DFT results

Task: estimate the r2SCAN+rVV10 result for the (0001) surface of MgAl2Se4 (magnesium aluminum selenide) (No. 166).
Answer: ionization energy 5.19 eV

Task: estimate the r2SCAN meta-GGA result for B6AsP5 (P31m).
Answer: density 3.40 g/cm³, energy above competing phases 21 meV/atom and cohesive energy 5.15 eV/atom

Q: What does r2SCAN meta-GGA give for Sr8Al12SnO24 (strontium aluminum tin oxide) (No. 221)?
A: The magnetic moment is 0.00 μB per atom.

Q: What does r2SCAN meta-GGA give for Ca4Tc5O20 (calcium technetium oxide) (No. 88)?
A: The shear modulus is 29 GPa and the Young's modulus is 76 GPa.

Task: estimate the r2SCAN+rVV10 result for SrY2Al2Ge2Te3 (Cm).
Answer: shear modulus 33 GPa and Young's modulus 82 GPa

Q: What does r2SCAN meta-GGA give for the (100) surface of Ca12Ga8Al3Si12AsN36 (P1)?
A: The surface energy is 1.71 J/m².

Task: estimate the HSE06 hybrid DFT result for CaMnO2 (R-3m).
Answer: calculated least direct gap 4.18 eV

Task: estimate the r2SCAN meta-GGA result for GaIr2O6 (gallium iridium oxide) (No. 150).
Answer: volume 10.2 Å³ per atom